compound, symmetry, system, theory, remark, result
PtAl, P213, -, RPBE on rescaled r²SCAN geometries, not checked against measurements, bulk ballistic conductance per area at 300 K (along [111]) 0.233 ×10¹⁵ S/m²
Ag, Fm-3m, -, RPBE on rescaled r²SCAN geometries, not checked against measurements, bulk ballistic conductance per area at 300 K (along [110]) 0.867 ×10¹⁵ S/m²
Nb, Im-3m, -, RPBE on rescaled r²SCAN geometries, not checked against measurements, bulk ballistic conductance per area at 300 K (along [001]) 1.89 ×10¹⁵ S/m²
RuSi, Pm-3m, -, RPBE on rescaled r²SCAN geometries, not checked against measurements, bulk ballistic conductance per area at 300 K (along [001]) 0.444 ×10¹⁵ S/m²
IrAl, Pm-3m, -, PBEsol on rescaled r²SCAN geometries, not checked against measurements, bulk ballistic conductance per area at 300 K (along [001]) 0.343 ×10¹⁵ S/m²
Pd2Si, P-62m, -, PBEsol + non-self-consistent spin-orbit coupling on rescaled r²SCAN geometries, not checked against measurements, bulk ballistic conductance per area at 300 K (along [1-210]) 0.350 ×10¹⁵ S/m²
Co, P63/mmc, -, r²SCAN on rescaled PBEsol geometries, not checked against measurements, bulk ballistic conductance per area at 300 K (along [11-20]) 1.06 ×10¹⁵ S/m²
TaP, I41md, -, PBEsol + non-self-consistent spin-orbit coupling on rescaled r²SCAN geometries, not checked against measurements, bulk ballistic conductance per area at 300 K (along [110]) 0.0382 ×10¹⁵ S/m²
NbP, I41md, -, PBEsol + non-self-consistent spin-orbit coupling on rescaled r²SCAN geometries, not checked against measurements, bulk ballistic conductance per area at 300 K (along [1-10]) 0.0645 ×10¹⁵ S/m²
Au, Fm-3m, -, PBEsol on rescaled r²SCAN geometries, not checked against measurements, bulk ballistic conductance per area at 300 K (along [111]) 0.856 ×10¹⁵ S/m²
RuAl, Pm-3m, -, DFT (r2SCAN), not checked against measurements, bulk ballistic conductance per area at 300 K (along [1-21]) 1.37 ×10¹⁵ S/m²
Ru, P63/mmc, -, DFT (r2SCAN), not checked against measurements, bulk ballistic conductance per area at 300 K (along [1-100]) 1.41 ×10¹⁵ S/m²
Ta, Im-3m, -, PBEsol + non-self-consistent spin-orbit coupling on rescaled r²SCAN geometries, not checked against measurements, bulk ballistic conductance per area at 300 K (along [1-21]) 1.82 ×10¹⁵ S/m²
Os, P63/mmc, -, PBEsol on rescaled r²SCAN geometries, not checked against measurements, bulk ballistic conductance per area at 300 K (along [0001]) 1.45 ×10¹⁵ S/m²
Ru2Si, Pnma, -, DFT (r2SCAN), not checked against measurements, bulk ballistic conductance per area at 300 K (along [100]) 0.501 ×10¹⁵ S/m²
Al3Ti, I4/mmm, D0₂₂ phase, PBEsol on rescaled r²SCAN geometries, not checked against measurements, bulk ballistic conductance per area at 300 K (along [100]) 0.550 ×10¹⁵ S/m²